Relaxed structures from a DFT study of interstitial Cu at the perfect screw dislocation in CdTe (F-43m)

They can include metastable forms and reference structures, such as a clean host or a free molecule. Learned potentials proposed many of the starting structures, and made any amorphous part.

The defect in the dipole's cell (Cd288CuTe288), relaxed in r2SCAN:
577
Lattice="24.4714 -22.6404 2.3182 23.7863 22.6404 -2.3204 0 0 18.5481" pbc="T T T"
Te 14.303 10.777 -1.082
Cd 33.039 11.88 -0.874
Cd 30.334 8.116 -0.798
Cd 17.001 11.63 -0.792
Te 17.035 14.457 -0.781
Te 27.675 7.126 -0.669
Te 30.357 10.944 -0.708
Cd 22.311 7.971 -0.65
Te 22.332 10.806 -0.628
Cd 24.991 11.794 -0.602
Cd 19.663 15.489 -0.479
Cd 27.65 15.612 -0.492
Te 24.991 14.626 -0.435
Te 27.594 18.438 -0.198
Te 19.611 18.319 -0.136
Cd 22.259 19.322 -0.099
Te 2.28 -0.457 0.269
Cd 4.936 0.522 0.307
Cd 45.146 0.416 0.395
Cd 14.449 -3.309 0.479
Te 10.294 -0.432 0.522
Te 42.479 -0.585 0.566
Te 4.901 3.349 0.567
Cd 39.77 4.207 0.836
Cd 7.567 4.296 0.757
Te 7.575 7.133 0.807
Cd 37.088 0.52 1.04
Te 39.747 7.044 1.014
Cd 36.168 -7.104 1.113
Te 36.421 -4.24 1.075
Te 37.064 3.342 1.127
Cd 10.263 8.019 1.078
Cd 12.966 11.724 1.217
Te 12.946 3.243 1.29
Cd 34.386 8.072 1.266
Cd 11.929 -6.948 1.428
Cd 12.917 0.407 1.402
Te 15.629 6.989 1.368
Te 34.379 10.907 1.416
Cd 15.634 4.151 1.532
Cd 31.663 4.366 1.491
Te 31.691 7.186 1.501
Te 9.256 -7.926 1.636
Te 34.342 -0.227 1.564
Cd 18.309 7.913 1.567
Te 18.33 10.746 1.55
Cd 29.004 11.859 1.626
Te 11.932 -4.115 1.739
Cd 34.083 -2.97 1.749
Te 20.994 3.233 1.716
Te 29.014 3.371 1.707
Te 23.665 7.055 1.672
Cd 26.324 8.043 1.656
Te 26.343 10.875 1.708
Cd 20.989 11.734 1.689
Te 18.34 -0.58 1.834
Cd 23.649 4.224 1.765
Te 20.987 14.567 1.844
Te 29.006 14.689 1.807
Cd 20.994 0.404 1.941
Cd 28.988 0.552 1.888
Cd 23.644 15.555 1.894
Cd 6.466 -3.218 2.001
Te 26.359 -0.466 1.994
Cu 40.074 -4.559 2.112
Cd 26.239 19.373 2.144
Te 23.586 18.38 2.206
Te 23.829 -4.285 2.434
Te 31.749 -4.232 2.446
Cd 26.459 -3.277 2.401
Cd 18.51 -3.361 2.5
Te 6.282 -0.43 2.608
Cd 0.922 0.476 2.609
Te 46.519 -0.511 2.683
Te 29.357 -7.981 2.834
Cd 23.955 -7.107 2.765
Te 15.862 -4.303 2.804
Cd 8.93 0.543 2.845
Te 21.329 -19.391 2.944
Cd 23.999 -18.42 2.862
Te 26.686 -11.779 2.948
Te 21.294 -8.071 2.853
Cd 32.047 -7.088 2.934
Cd 41.105 0.354 2.94
Te 24.004 -15.584 2.982
Cd 26.674 -14.62 2.982
Cd 21.31 -10.904 2.989
Cd 29.358 -10.828 3.023
Cd 18.642 -14.676 3.116
Cd 15.931 -7.12 3.117
Te 41.08 3.207 3.135
Te 8.921 3.367 3.086
Te 18.638 -11.842 3.167
Te 34.74 -11.774 3.241
Cd 37.88 -3.253 3.31
Te 38.357 -0.467 3.364
Te 11.603 7.057 3.423
Cd 38.415 8.029 3.355
Cd 13.27 -10.797 3.532
Te 37.471 -8.072 3.459
Cd 35.725 4.312 3.465
Cd 11.599 4.213 3.575
Te 35.721 7.139 3.579
Te 14.305 10.786 3.558
Te 13.263 -7.961 3.703
Cd 14.293 7.947 3.666
Cd 40.177 -7.227 3.818
Te 14.296 -0.66 3.84
Te 33.021 3.466 3.805
Cd 30.342 8.11 3.834
Cd 33.044 11.874 3.757
Cd 32.932 0.666 3.902
Te 16.964 3.186 3.875
Te 19.654 6.983 3.893
Te 30.362 10.938 3.927
Cd 16.987 11.691 3.858
Te 16.986 14.52 3.902
Cd 7.894 -7.003 3.981
Cd 19.632 4.148 4.018
Cd 27.661 4.295 4.029
Te 27.682 7.124 3.967
Cd 22.313 7.974 3.986
Te 22.333 10.808 4.007
Cd 24.993 11.794 4.034
Cd 16.943 0.341 4.108
Te 25.008 3.302 4.089
Cd 27.651 15.612 4.143
Cd 10.467 -3.167 4.182
Te 30.342 -0.406 4.221
Te 24.992 14.626 4.199
Cd 19.637 15.497 4.167
Te 7.823 -4.168 4.284
Te 22.365 -0.525 4.283
Cd 25.009 0.476 4.3
Te 27.589 18.438 4.439
Cd 42.781 -3.338 4.517
Te 19.599 18.327 4.519
Cd 22.247 19.323 4.549
Te 40.171 -4.474 4.554
Te 27.805 -4.246 4.737
Cd 22.498 -3.331 4.74
Cd 30.404 -3.193 4.74
Te 19.855 -4.315 4.833
Te 2.28 -0.458 4.905
Cd 4.936 0.522 4.944
Cd 45.153 0.423 5.033
Te 25.316 -8.032 5.095
Cd 27.98 -7.071 5.132
Cd 14.449 -3.308 5.115
Te 25.357 -19.335 5.17
Cd 28.024 -18.364 5.206
Cd 19.948 -7.134 5.169
Te 42.485 -0.575 5.204
Te 10.294 -0.432 5.159
Te 4.902 3.349 5.202
Cd 19.972 -18.468 5.28
Te 28.032 -15.527 5.303
Cd 22.65 -14.668 5.306
Te 22.659 -11.83 5.306
Cd 25.327 -10.869 5.26
Te 33.454 -7.938 5.303
Te 19.978 -15.628 5.422
Cd 30.705 -14.57 5.432
Te 30.727 -11.726 5.358
Te 17.282 -8.066 5.428
Cd 7.568 4.298 5.394
Te 7.577 7.135 5.444
Cd 17.294 -10.896 5.496
Cd 33.415 -10.8 5.534
Cd 39.774 4.222 5.482
Te 36.393 -4.235 5.658
Cd 37.07 0.565 5.71
Te 39.75 7.057 5.653
Cd 10.265 8.025 5.716
Te 14.61 -11.775 5.824
Cd 36.16 -7.106 5.76
Te 37.059 3.379 5.774
Te 12.945 3.244 5.926
Cd 34.381 8.09 5.923
Cd 12.971 11.741 5.856
Cd 12.917 0.408 6.038
Te 15.628 6.993 6.006
Cd 11.93 -6.949 6.064
Cd 31.661 4.371 6.143
Te 31.691 7.191 6.144
Te 34.378 10.921 6.059
Te 34.333 -0.211 6.214
Cd 15.633 4.154 6.169
Cd 18.307 7.918 6.196
Te 18.33 10.75 6.173
Te 9.258 -7.93 6.27
Te 20.996 3.233 6.348
Te 29.016 3.368 6.348
Te 23.668 7.056 6.306
Cd 26.328 8.042 6.29
Te 26.347 10.874 6.343
Cd 20.989 11.736 6.325
Cd 29.009 11.857 6.26
Te 11.932 -4.116 6.374
Cd 34.081 -2.952 6.404
Cd 23.651 4.225 6.399
Te 29.009 14.687 6.441
Te 18.34 -0.579 6.469
Cd 28.996 0.548 6.537
Te 20.991 14.568 6.471
Cd 23.645 15.558 6.528
Cd 6.462 -3.219 6.638
Te 26.366 -0.467 6.634
Cd 20.994 0.404 6.575
Te 23.581 18.382 6.848
Cd 26.233 19.373 6.782
Cd 26.481 -3.278 7.043
Te 23.845 -4.281 7.072
Te 31.753 -4.233 7.084
Cd 18.509 -3.36 7.136
Te 6.28 -0.431 7.246
Cd 0.925 0.476 7.246
Te 46.523 -0.508 7.319
Cd 23.961 -7.103 7.403
Te 15.861 -4.301 7.441
Cd 24.003 -18.417 7.5
Te 21.3 -8.067 7.49
Te 29.357 -7.979 7.472
Cd 8.928 0.542 7.482
Te 21.332 -19.385 7.582
Te 24.006 -15.581 7.619
Cd 26.676 -14.617 7.619
Te 26.688 -11.777 7.585
Cd 21.314 -10.899 7.627
Cd 32.048 -7.09 7.582
Cd 41.097 0.346 7.585
Cd 29.359 -10.826 7.662
Te 8.92 3.366 7.723
Cd 18.647 -14.669 7.755
Te 18.641 -11.835 7.804
Cd 15.932 -7.117 7.754
Te 41.081 3.205 7.771
Te 34.745 -11.768 7.882
Cd 37.852 -3.28 7.886
Te 38.355 -0.48 7.979
Cd 38.415 8.033 7.997
Te 37.468 -8.056 8.102
Cd 35.727 4.314 8.129
Te 11.602 7.055 8.06
Cd 13.272 -10.792 8.17
Cd 11.598 4.213 8.212
Te 35.722 7.142 8.226
Te 14.298 10.79 8.2
Te 13.264 -7.956 8.341
Cd 14.29 7.953 8.304
Cd 33.043 11.878 8.403
Cd 40.14 -7.122 8.53
Te 14.295 -0.661 8.476
Te 16.964 3.184 8.51
Te 33.023 3.468 8.451
Te 19.657 6.978 8.518
Cd 30.34 8.114 8.476
Cd 16.984 11.682 8.481
Te 17.009 14.508 8.518
Cd 7.898 -7.007 8.615
Cd 32.946 0.666 8.577
Te 27.68 7.125 8.605
Cd 22.313 7.974 8.62
Te 22.335 10.808 8.641
Te 30.361 10.941 8.566
Cd 16.942 0.34 8.744
Te 25.006 3.303 8.725
Cd 19.633 4.144 8.65
Cd 27.659 4.296 8.667
Cd 24.995 11.794 8.667
Cd 10.468 -3.168 8.817
Te 24.996 14.625 8.83
Cd 19.648 15.511 8.794
Cd 27.654 15.611 8.777
Te 7.825 -4.171 8.917
Te 22.363 -0.524 8.918
Te 30.354 -0.408 8.868
Cd 25.007 0.477 8.935
Te 40.13 -4.348 9.144
Te 27.597 18.438 9.069
Cd 42.759 -3.312 9.165
Te 19.584 18.329 9.152
Cd 22.227 19.325 9.187
Te 27.83 -4.24 9.381
Cd 22.497 -3.33 9.37
Cd 30.439 -3.194 9.399
Te 19.855 -4.315 9.467
Te 2.277 -0.458 9.545
Cd 4.934 0.52 9.582
Te 25.321 -8.028 9.733
Cd 45.16 0.432 9.669
Te 25.361 -19.334 9.806
Cd 28.027 -18.364 9.843
Cd 19.949 -7.134 9.805
Cd 27.986 -7.065 9.773
Cd 14.448 -3.308 9.753
Te 42.495 -0.548 9.849
Te 10.293 -0.433 9.795
Te 4.9 3.347 9.84
Cd 19.97 -18.467 9.92
Te 28.032 -15.527 9.94
Cd 22.652 -14.666 9.944
Te 22.663 -11.827 9.943
Cd 25.33 -10.865 9.898
Te 33.444 -7.943 9.948
Te 30.724 -11.728 9.995
Cd 7.566 4.296 10.031
Te 19.98 -15.626 10.059
Cd 30.705 -14.572 10.069
Cd 17.295 -10.895 10.134
Te 17.283 -8.064 10.065
Cd 39.78 4.22 10.121
Te 7.576 7.132 10.081
Cd 33.41 -10.801 10.175
Te 36.383 -4.257 10.281
Te 39.752 7.056 10.29
Cd 36.149 -7.104 10.411
Cd 37.14 0.541 10.377
Te 37.075 3.359 10.418
Cd 10.264 8.022 10.354
Te 14.61 -11.771 10.462
Cd 12.962 11.765 10.495
Te 12.944 3.241 10.562
Te 15.629 6.987 10.639
Cd 34.382 8.084 10.571
Cd 11.93 -6.948 10.703
Cd 12.916 0.406 10.675
Te 34.378 10.918 10.701
Cd 15.632 4.15 10.804
Cd 31.66 4.372 10.787
Te 31.688 7.193 10.785
Cd 18.312 7.901 10.824
Te 18.341 10.73 10.787
Te 9.258 -7.927 10.91
Te 34.373 -0.188 10.875
Te 23.665 7.056 10.942
Cd 26.324 8.043 10.927
Cd 29.005 11.859 10.898
Te 11.932 -4.115 11.012
Te 20.993 3.232 10.985
Te 29.013 3.37 10.986
Cd 23.649 4.224 11.036
Te 26.343 10.875 10.98
Cd 20.989 11.742 10.956
Te 18.339 -0.58 11.106
Te 20.996 14.572 11.103
Te 29.007 14.689 11.078
Cd 34.166 -2.924 11.159
Cd 20.993 0.404 11.211
Cd 28.991 0.551 11.173
Cd 23.65 15.555 11.16
Cd 6.468 -3.219 11.271
Te 26.361 -0.466 11.269
Cd 26.247 19.375 11.412
Te 23.598 18.381 11.467
Te 23.837 -4.282 11.705
Te 31.801 -4.213 11.741
Cd 38.801 -3.526 11.673
Cd 26.47 -3.277 11.669
Cd 18.509 -3.361 11.772
Te 6.28 -0.432 11.882
Cd 0.92 0.475 11.886
Cd 23.959 -7.104 12.038
Te 46.518 -0.506 11.96
Cd 24.01 -18.411 12.136
Te 21.298 -8.067 12.127
Te 29.365 -7.971 12.111
Te 15.861 -4.303 12.078
Cd 8.928 0.54 12.119
Te 21.34 -19.377 12.218
Te 26.692 -11.773 12.223
Cd 32.057 -7.075 12.234
Cd 41.078 0.37 12.233
Te 24.01 -15.575 12.257
Cd 26.68 -14.613 12.256
Cd 21.314 -10.9 12.264
Cd 29.363 -10.818 12.3
Cd 18.649 -14.67 12.392
Te 18.642 -11.836 12.442
Cd 15.932 -7.119 12.392
Te 41.095 3.217 12.412
Te 8.919 3.364 12.36
Te 34.744 -11.774 12.518
Te 38.445 -0.686 12.522
Cd 38.415 8.024 12.636
Te 11.6 7.049 12.697
Cd 13.271 -10.794 12.811
Te 37.468 -8.047 12.752
Cd 11.598 4.207 12.849
Cd 35.738 4.29 12.774
Te 14.303 10.776 12.826
Te 35.725 7.12 12.866
Cd 14.289 7.942 12.937
Te 13.263 -7.958 12.979
Cd 33.04 11.879 13.04
Cd 40.178 -7.12 13.121
Te 14.295 -0.662 13.113
Te 16.963 3.183 13.147
Te 33.022 3.468 13.093
Cd 30.335 8.116 13.114
Cd 17.004 11.622 13.109
Te 17.053 14.435 13.108
Cd 32.945 0.666 13.218
Te 19.653 6.977 13.158
Te 27.676 7.125 13.243
Te 30.357 10.943 13.204
Cd 7.896 -7.004 13.254
Cd 19.632 4.143 13.288
Cd 27.655 4.296 13.304
Cd 22.31 7.973 13.256
Te 22.331 10.808 13.275
Cd 24.991 11.795 13.305
Cd 16.942 0.339 13.381
Te 25.003 3.303 13.363
Cd 19.657 15.498 13.441
Cd 27.653 15.613 13.415
Cd 10.468 -3.168 13.455
Te 30.346 -0.402 13.502
Te 24.995 14.627 13.468
Te 7.824 -4.169 13.555
Te 22.36 -0.524 13.556
Cd 25.004 0.476 13.571
Te 27.595 18.439 13.708
Cd 42.636 -3.446 13.801
Te 19.631 18.324 13.761
Cd 22.267 19.327 13.807
Te 40.053 -4.466 13.939
Te 27.806 -4.245 14.009
Cd 22.495 -3.331 14.007
Cd 30.407 -3.191 14.009
Te 19.853 -4.317 14.104
Te 2.28 -0.457 14.181
Cd 4.936 0.521 14.218
Cd 45.126 0.403 14.309
Te 25.359 -19.334 14.445
Te 25.315 -8.031 14.37
Cd 19.947 -7.136 14.442
Cd 27.98 -7.07 14.407
Cd 14.448 -3.309 14.39
Te 10.293 -0.433 14.433
Cd 28.025 -18.364 14.48
Cd 25.328 -10.868 14.535
Te 42.48 -0.62 14.468
Te 4.9 3.348 14.477
Cd 19.984 -18.464 14.56
Te 28.033 -15.527 14.577
Cd 22.653 -14.665 14.582
Te 22.66 -11.828 14.581
Te 30.729 -11.726 14.631
Te 33.47 -7.933 14.584
Te 19.982 -15.624 14.698
Cd 30.706 -14.569 14.704
Te 17.282 -8.069 14.702
Cd 7.566 4.295 14.667
Te 7.574 7.131 14.717
Cd 17.293 -10.9 14.772
Cd 33.415 -10.788 14.804
Cd 39.753 4.19 14.754
Te 36.427 -4.19 14.897
Cd 37.132 0.358 14.89
Te 39.741 7.029 14.928
Cd 36.164 -6.991 15.047
Te 37.08 3.222 15.016
Cd 10.261 8.016 14.989
Te 14.609 -11.78 15.1
Cd 12.963 11.725 15.122
Te 12.944 3.239 15.201
Cd 34.381 8.083 15.201
Cd 11.928 -6.948 15.34
Cd 12.916 0.404 15.313
Te 15.628 6.984 15.277
Te 34.377 10.915 15.336
Cd 15.632 4.147 15.442
Cd 31.653 4.376 15.419
Te 31.686 7.195 15.42
Te 18.342 10.72 15.443
Te 9.255 -7.926 15.548
Te 34.36 -0.293 15.477
Cd 18.313 7.891 15.472
Cd 29.002 11.86 15.536
Te 20.991 3.235 15.625
Te 29.009 3.37 15.623
Te 23.661 7.057 15.58
Cd 26.321 8.044 15.565
Te 26.34 10.876 15.618
Cd 20.992 11.728 15.597
Te 11.932 -4.115 15.65
Cd 34.104 -3.065 15.722
Te 18.338 -0.581 15.743
Cd 23.647 4.225 15.673
Te 21.005 14.559 15.746
Te 29.004 14.691 15.718
Cd 20.991 0.405 15.849
Cd 28.986 0.549 15.808
Cd 23.656 15.555 15.801
Cd 6.467 -3.218 15.91
Te 26.356 -0.467 15.906
Te 23.597 18.38 16.111
Cd 26.247 19.375 16.054
Te 23.833 -4.285 16.342
Cd 26.466 -3.278 16.304
Te 31.712 -4.24 16.371
Cd 18.508 -3.362 16.409
Te 6.281 -0.43 16.519
Cd 0.921 0.477 16.521
Te 46.521 -0.508 16.594
Te 29.349 -7.989 16.747
Cd 23.955 -7.107 16.676
Te 15.86 -4.304 16.715
Cd 23.999 -18.424 16.774
Te 21.294 -8.073 16.764
Cd 32.036 -7.086 16.84
Cd 41.113 0.328 16.824
Cd 8.929 0.542 16.756
Te 21.332 -19.4 16.859
Te 24.004 -15.587 16.894
Cd 26.673 -14.623 16.893
Te 26.684 -11.783 16.859
Cd 21.307 -10.906 16.901
Cd 29.355 -10.834 16.934
Cd 43.75 4.164 16.87
Cd 18.636 -14.685 17.029
Cd 15.931 -7.12 17.029
Te 41.078 3.187 17.044
Te 8.92 3.365 16.997
Te 18.635 -11.849 17.079
Te 34.739 -11.779 17.151
Cd 37.845 -3.341 17.163
Te 38.38 -0.539 17.263
Cd 35.75 4.252 17.341
Te 11.601 7.051 17.334
Cd 38.408 8.019 17.266
Cd 13.27 -10.797 17.446
Te 37.467 -8.078 17.362
Cd 11.598 4.208 17.486
Te 35.727 7.091 17.481
Te 13.262 -7.96 17.615
Cd 14.291 7.94 17.575
Cd 40.185 -7.294 17.704
Te 33.031 3.453 17.71
Te 14.296 -0.662 17.752
Cd 32.956 0.65 17.786
Te 16.964 3.183 17.786
Te 19.653 6.98 17.809
Cd 7.893 -7.003 17.892
Cd 19.632 4.145 17.931
Cd 27.653 4.297 17.94
Cd 16.943 0.339 18.02
Te 25.002 3.302 18
Cd 10.468 -3.167 18.093
Te 30.353 -0.402 18.134
Te 40.208 -4.515 18.211
Te 7.823 -4.168 18.194
Te 22.358 -0.525 18.193
Cd 25.001 0.476 18.209
Cd 42.79 -3.344 18.405
Cd 22.493 -3.332 18.644
Te 19.851 -4.318 18.742
Te 27.791 -4.248 18.652
Cd 30.385 -3.187 18.657
Te 25.312 -8.035 19.007
Cd 27.977 -7.073 19.043
Te 25.359 -19.334 19.082
Cd 28.026 -18.364 19.117
Cd 19.945 -7.137 19.079
Te 28.032 -15.527 19.214
Cd 22.646 -14.673 19.216
Te 22.657 -11.834 19.217
Cd 25.324 -10.872 19.171
Te 33.456 -7.936 19.209
Te 19.975 -15.635 19.334
Cd 30.705 -14.571 19.342
Te 30.727 -11.727 19.268
Te 17.28 -8.071 19.338
Cd 17.29 -10.903 19.407
Cd 33.414 -10.795 19.439
Te 14.606 -11.785 19.735
